{"compound": "sulfur outdiffusion at the iridium (111) surface", "system": "1.7 S atoms/nm², from its most stable site 2.15 to 4.3 Å deep to that up to 2.15 Å deep", "method": "r²SCAN+rVV10 on rescaled rev-vdW-DF2 geometries", "remark": "not checked against measurements; a host atom moved far off its site; the saddle leads to a state with a displaced host atom; not the effective barrier, as the route passes a lower minimum that would trap the atom", "energy of the saddle point relative to the starting site (without zero-point energy) [eV]": 0.08}
{"compound": "outward diffusion of C at the Al-terminated θ-CuAl2(001) surface", "system": "1.4 C atoms/nm², from its most stable site up to 2.15 Å deep to that on the surface", "method": "RPBE on rescaled rev-vdW-DF2 geometries", "remark": "not checked against measurements; a lower minimum on the inner side makes the barrier from there higher; the highest saddle may be that of a move along the surface; not the effective barrier, as the route passes a lower minimum that would trap the atom", "energy of the saddle point relative to the starting site (without zero-point energy) [eV]": 0.60}
{"compound": "outward diffusion of S at the Si/Ti-terminated TiSi(210) surface", "system": "axes b < c < a, 1.0 S atoms/nm², from its most stable site 2.15 to 4.3 Å deep to that up to 2.15 Å deep", "method": "BEEF-vdW on rescaled rev-vdW-DF2 geometries", "remark": "not checked against measurements; metastable, as a structure with a displaced host atom lies over 1 eV lower; the saddle leads to a state with a displaced host atom; not the effective barrier, as the route passes a lower minimum that would trap the atom", "energy of the saddle point relative to the starting site (without zero-point energy) [eV]": 0.63}
{"compound": "outward diffusion of F at the Al-terminated NiAl(100) surface", "system": "the most weakly bound atom of an adsorbed layer of 10.6 F atoms/nm² (7 per cell), with the others left on the surface, from its most stable site 2.15 to 4.3 Å deep to that up to 2.15 Å deep", "method": "r²SCAN+rVV10 on rescaled rev-vdW-DF2 geometries", "remark": "not checked against measurements; run without spin, though it may be magnetic; not the effective barrier, as the route passes a lower minimum that would trap the atom", "energy of the saddle point relative to the starting site (without zero-point energy) [eV]": 0.44}
{"compound": "O diffusion from a deeper to a shallower site at Co/Si-terminated CoSi2(110)", "system": "1.2 O atoms/nm², from its most stable site 2.15 to 4.3 Å deep to that up to 2.15 Å deep", "method": "RPBE on rescaled rev-vdW-DF2 geometries", "remark": "not checked against measurements; not the effective barrier, as the route passes a lower minimum that would trap the atom", "energy of the saddle point relative to the starting site (without zero-point energy) [eV]": 0.78}
{"compound": "F diffusion from a deeper to a shallower site at Al/Co-terminated CoAl(110)", "system": "the most weakly bound atom of an adsorbed layer of 4.4 F atoms/nm² (3 per cell), with the others left on the surface, from its most stable site 2.15 to 4.3 Å deep to that up to 2.15 Å deep", "method": "rev-vdW-DF2", "remark": "not checked against measurements; metastable, as a structure with a displaced host atom lies over 1 eV lower; a lower route may have been missed; the saddle leads to a state with a displaced host atom; not the effective barrier, as the route passes a lower minimum that would trap the atom", "energy of the saddle point relative to the starting site (without zero-point energy) [eV]": -0.01}
{"compound": "outward diffusion of P at the Si-terminated C49-TiSi2(021) surface", "system": "axes a < c < b, 1.2 P atoms/nm², from its most stable site up to 2.37 Å deep to that on the surface", "method": "rev-vdW-DF2", "remark": "not checked against measurements; the real surface would probably be partly covered by its own adatoms; a host atom moved far off its site; metastable, as a structure with a displaced host atom lies over 1 eV lower; the saddle leads to a state with a displaced host atom; not the effective barrier, as the route passes a lower minimum that would trap the atom", "energy of the saddle point relative to the starting site (without zero-point energy) [eV]": 0.02}
{"compound": "outward diffusion of F at the Ni-terminated δ-Ni2Si(100) surface", "system": "axes b < a < c, the most weakly bound atom of an adsorbed layer of 5.7 F atoms/nm² (3 per cell), with the others left on the surface, from its most stable site up to 2.15 Å deep to that on the surface", "method": "RPBE on rescaled rev-vdW-DF2 geometries", "remark": "not checked against measurements; the saddle leads to a state with another adatom moved; not the effective barrier, as the route passes a lower minimum that would trap the atom", "energy of the saddle point relative to the starting site (without zero-point energy) [eV]": 0.18}
{"compound": "N diffusion from a deeper to a shallower site at Ni/Si-terminated NiSi(010)", "system": "axes b < a < c, the most weakly bound atom of an adsorbed layer of 10.4 N atoms/nm² (6 per cell), with the others left on the surface, from its most stable site 2.15 to 4.3 Å deep to that up to 2.15 Å deep", "method": "RPBE on rescaled rev-vdW-DF2 geometries", "remark": "not checked against measurements; a whole plane shifted sideways, so it may depend on the slab's size; not the effective barrier, as the route passes a lower minimum that would trap the atom", "energy of the saddle point relative to the starting site (without zero-point energy) [eV]": 0.86}
{"compound": "chlorine outdiffusion at the molybdenum (111) surface", "system": "1.9 Cl atoms/nm², from its most stable site 2.15 to 4.3 Å deep to that on the surface", "method": "rev-vdW-DF2", "remark": "not checked against measurements; the saddle leads to a state with a displaced host atom; not the effective barrier, as the route passes a lower minimum that would trap the atom", "energy of the saddle point relative to the starting site (without zero-point energy) [eV]": 0.39}
{"compound": "inward diffusion of F at the Si-terminated hexagonal MoSi2(10-11) surface", "system": "the most weakly bound atom of an adsorbed layer of 5.6 F atoms/nm² (4 per cell), with the others left on the surface, from its most stable site up to 2.15 Å deep to that 2.15 to 4.3 Å deep", "method": "RPBE on rescaled rev-vdW-DF2 geometries", "remark": "not checked against measurements; metastable, as a structure with a displaced host atom lies lower; the saddle leads to a state with a displaced host atom; not the effective barrier, as the route passes a lower minimum that would trap the atom", "energy of the saddle point relative to the starting site (without zero-point energy) [eV]": 0.25}
{"compound": "inward diffusion of B at the Sc-terminated ScSi(010) surface", "system": "axes c < a < b, 1.7 B atoms/nm², from its most stable site up to 2.15 Å deep to that 2.15 to 4.3 Å deep", "method": "rev-vdW-DF2", "remark": "not checked against measurements; run without spin, though it may be magnetic; metastable, as a structure with a displaced host atom lies over 1 eV lower; the saddle leads to a state with a displaced host atom; not the effective barrier, as the route passes a lower minimum that would trap the atom", "energy of the saddle point relative to the starting site (without zero-point energy) [eV]": 0.81}
{"compound": "inward diffusion of N at the Ru(10-10) surface", "system": "the most weakly bound atom of an adsorbed layer of 10.1 N atoms/nm² (7 per cell), with the others left on the surface, from its most stable site up to 2.15 Å deep to that 2.15 to 4.3 Å deep", "method": "rev-vdW-DF2", "remark": "not checked against measurements; metastable, as a structure with another adatom moved lies lower; the saddle leads to a state with another adatom moved; not the effective barrier, as the route passes a lower minimum that would trap the atom", "energy of the saddle point relative to the starting site (without zero-point energy) [eV]": 2.13}
{"compound": "outward diffusion of H at the Rh(100) surface", "system": "the most weakly bound atom of an adsorbed layer of 10.4 H atoms/nm² (6 per cell), with the others left on the surface, from its most stable site up to 2.15 Å deep to that on the surface", "method": "rev-vdW-DF2", "remark": "not checked against measurements; the saddle leads to a state with another adatom moved; not the effective barrier, as the route passes a lower minimum that would trap the atom", "energy of the saddle point relative to the starting site (without zero-point energy) [eV]": 0.22}
{"compound": "outward migration of atomic nitrogen at the silicon-terminated (10-12) surface of NbSi2", "system": "the most weakly bound atom of an adsorbed layer of 9.8 N atoms/nm² (10 per cell), with the others left on the surface, from its most stable site 2.15 to 4.3 Å deep to that up to 2.15 Å deep", "method": "r²SCAN+rVV10 on rescaled rev-vdW-DF2 geometries", "remark": "not checked against measurements; the layer reconstructs the surface, and other reconstructions may be lower; a lower minimum on the inner side makes the barrier from there higher; not the effective barrier, as the route passes a lower minimum that would trap the atom", "energy of the saddle point relative to the starting site (without zero-point energy) [eV]": 0.73}
{"compound": "F migration at Cu(111) (toward the bulk)", "system": "the most weakly bound atom of an adsorbed layer of 5.9 F atoms/nm² (3 per cell), with the others left on the surface, from its most stable site up to 2.15 Å deep to that 2.15 to 4.3 Å deep", "method": "rev-vdW-DF2", "remark": "not checked against measurements; a host atom moved far off its site; metastable, as a structure with another adatom moved lies lower; the saddle leads to a state with a displaced host atom; not the effective barrier, as the route passes a lower minimum that would trap the atom", "energy of the saddle point relative to the starting site (without zero-point energy) [eV]": 0.53}